Computed values

formula & space group & theory & remark & result \\
\hline
NbMnAs & P-62m & DFT (r2SCAN) & - & formation energy -0.52 eV per atom \\
Nb3RuB7 & Cmcm & DFT (r2SCAN) & - & absorption of a small sphere in water (400 to 700 nm) 14 μm²/μm³; absorption of a small sphere in water (700 to 1350 nm) 3.1 μm²/μm³ \\
NaPdZr2F11 & C2/m & DFT (r2SCAN) & - & field gradient Vzz (Na) 1.56 ×10²¹ V/m²; field gradient's asymmetry (Na) 0.36; quadrupole coupling size (Na) 3.92 MHz; highest NQR line (Na) 2.00 MHz; field gradient Vzz (Zr) 7.41 ×10²¹ V/m²; field gradient's asymmetry (Zr) 0.71 \\
Zn2Te3O7(TeO3) & Pnma & DFT (r2SCAN) & - & electrons per atom (filled shells, O 2p) 5.1; band centre from the valence band top (filled shells, O 2p) -3.06 eV \\
Ta3WRu2 & P4/mmm & DFT (r2SCAN) & - & states at the Fermi level per eV per atom of its element (Ta 5d) 0.47; states at the Fermi level per eV per atom of its element (W 5d) 0.22; states at the Fermi level per eV per atom of its element (Ru 4d) 0.68 \\
BaMn2Ge2 & I4/mmm & DFT (r2SCAN) & metallic, and in good metals electrons carry most of the heat & electronic thermal conductivity by Wiedemann Franz at 300 K (PBEsol) 9.3 W/(m K); bulk over shear modulus 1.24; longitudinal sound speed 4.48 km/s; transverse sound speed 2.79 km/s; mean sound speed 3.08 km/s; Debye temperature 327 K; minimum lattice thermal conductivity 0.71 W/(m K) \\
Na2Pb(SeO4)2 & R-3m & hybrid DFT (HSE06) & - & computed least direct gap 5.67 eV; computed band gap with spin-orbit coupling 4.74 eV; computed least direct gap with spin-orbit coupling 5.32 eV \\
Ti2Nb2Mo3 & C2/m & DFT (r2SCAN) & - & formation energy -0.11 eV per atom \\